Simulation summary

Calculations on Pd₄Au₅ in C2/m with EAM (force field) yield a softest optical mode frequency at q = 0 (negative if unstable) of 52.82 cm⁻¹. With PET-OMat-S (machine-learned potential), we obtain for Sc₂MnFeIr₂Al₂ in P4̄m2 (remark: without LO-TO splitting) a highest phonon wavenumber at q = 0 (without LO–TO splitting) of 318 cm⁻¹. Calculations on In₄SiS₄ in Cc (uniaxial strain ∥ [010]: +2%) with SevenNet-l3i5 (machine-learned potential) yield an E(ε) − E(0) of 0.351 meV/atom and a uniaxial stress σ (positive in tension) of 0.199 GPa. With HSE, we obtain for ordered MnTe₀.₃₇₅Se₀.₆₂₅ in Cm (remark: not the ground state) a D(E) averaged from about 0.4 eV below to about 0.4 eV above E_F of 0.245 states/eV per atom, a spin polarization around the Fermi energy of 36.31 % and a largest atomic spin magnetic moment of 4.384 μB. Calculations on Hf₄Fe₄Cu₂Rh₂AlIn₃ in Fmm2 with r²SCAN (remark: not the ground state) yield a magnetization M of 0.3 Bohr magnetons per atom. With r2SCAN+D3(BJ), we obtain for Ga₂As₂Se₃Te₃ in P2/m (constrained to the Ga₂Sb₂Se₃Te₃ lattice) a D(E) averaged from about 0.2 eV below to about 0.2 eV above E_F of 0.387 states/eV per atom, a shear modulus (VRH average) of 11.48 GPa, a polycrystalline Young's modulus (Hill) of 27.44 GPa, a Voigt-Reuss-Hill Poisson ratio ν_VRH of 0.196, an isotropic aggregate V_P of 2.339 km/s and a polycrystalline transverse sound velocity of 1.439 km/s. With TASK, we obtain for Sr₃TiFe₂O₉ in P4/mmm (uniaxial strain ∥ [110]: -1.6%) a magnetization M of 0.5 Bohr magnetons per atom. Calculations on Pu₂Pt₂Pb in P4/mbm with DFT-LDA yield a formation enthalpy of -0.7 eV/atom. Calculations on CoAg₂AuIn₂ in P4̄m2 with PBEsol+DMFT yield a largest long-lived d-shell local moment in the paramagnetic state of 0.694 μB, a maximum short-time (τ = 0) d-shell moment of 1.561 μB and a quasiparticle mass enhancement 1/Z of 1.732. Calculations on Mg₄Zn₃CdSe₈ in C2 (uniaxial strain ∥ [001]: +3%) with GGA-PBEsol yield a reciprocal of the direction-averaged inverse hole effective mass of 0.357 m0, an E(ε) − E(0) of 3.355 meV/atom and a uniaxial stress σ (positive in tension) of 1.456 GPa. With r²SCAN, we obtain for GaInPAs in Pmm2 (at p = 2 GPa) a theoretical smallest valence-to-conduction band gap at the same k-point of 0.878 eV. With HSE12s, we obtain for WAl4 in I4/m a D(E) averaged from about 0.2 eV below to about 0.2 eV above E_F of 0.387 states/eV per atom.